Simulation summary

When AlSbO4 in P2/c (temperature: 300, carriers: electrons, doping: 19) is calculated with r2SCAN's bands with HSE06's correction to the gap (with spin-orbit coupling), the calculated fundamental gap including spin–orbit effects is 4.32 eV.

When AgCl in P63/mmc (temperature: 300, carriers: holes, doping: 19) is calculated with r2SCAN's bands with HSE06's correction to the gap (with spin-orbit coupling), the calculated fundamental gap including spin–orbit effects is 2.32 eV. In the lab, AgCl (Fm-3m) shows a band gap of 3.2 eV (indirect).

We ran derived from HSE06 and from r2SCAN's bands fitted to HSE06's (with spin-orbit coupling) on K₂In₂SnO₆ in C2/m and found that its calculated fundamental gap including spin–orbit effects is 3.86 eV.

When gold(I) sulfide in Pn3̄m (temperature: 300, carriers: holes, doping: 19) is calculated with r2SCAN's bands with HSE06's correction to the gap (with spin-orbit coupling), the calculated fundamental gap including spin–orbit effects is 2.37 eV.

When Li₆MgO₄ in R3̄m (temperature: 300, bands: hse06, carriers: holes, doping: 19) is calculated with derived from HSE06 and from r2SCAN's bands fitted to HSE06's (with spin-orbit coupling), the calculated fundamental gap including spin–orbit effects is 6.87 eV.

We ran derived from HSE06 and from r2SCAN's bands fitted to HSE06's (with spin-orbit coupling) on zinc-blende ZnS in F-43m (temperature: 300, bands: hse06, carriers: holes, doping: 19) and found that its calculated fundamental gap including spin–orbit effects is 3.35 eV. In experiments on it, the band gap is 3.8 eV (cubic, single crystal).

When KPt₃(CN)₇ in Ama2 is calculated with HSE, the calculated fundamental gap including spin–orbit effects is 2.14 eV.

We ran derived from HSE06+D3 and from r2SCAN's bands fitted to HSE06's (with spin-orbit coupling) on lithium iodide in P4/nmm (temperature: 300, bands: hse06, carriers: holes, doping: 19) and found that its calculated fundamental gap including spin–orbit effects is 4.58 eV. In the lab, LiI (NaCl structure, Fm-3m) shows a band gap of 6.1 eV.

When zinc-blende gallium nitride in F4̄3m (temperature: 300, bands: hse06, carriers: electrons, doping: 19) is calculated with derived from HSE06 and from r2SCAN's bands fitted to HSE06's (with spin-orbit coupling), the calculated fundamental gap including spin–orbit effects is 3.00 eV. Measurements on it find a band gap of 3.23 eV (cubic, 300 K).

We ran r2SCAN's bands with HSE06's correction to the gap (with spin-orbit coupling) on CuBe₂BS₄ in Pc (temperature: 300, carriers: holes, doping: 19) and found that its calculated fundamental gap including spin–orbit effects is 3.37 eV.

When Cu₂Mg₂Se₃ in R3̄m (temperature: 300, bands: hse06, carriers: holes, doping: 19) is calculated with derived from HSE06+D3 and from r2SCAN's bands fitted to HSE06's (with spin-orbit coupling), the calculated fundamental gap including spin–orbit effects is 2.03 eV.

We ran derived from HSE06 and from r2SCAN's bands fitted to HSE06's (with spin-orbit coupling) on ordered Cd₀.₅Zn₀.₅Te in P4̄m2 (temperature: 300, bands: hse06, carriers: electrons, doping: 19) and found that its calculated fundamental gap including spin–orbit effects is 1.51 eV.